First-principles data

* ZrTi2Pd5 (No. 139): r2SCAN+D3(BJ) volume 15.8 Å³/atom
* FeCoIn (I4mm): BEEF-vdW magnetic moment 1.38 μB/atom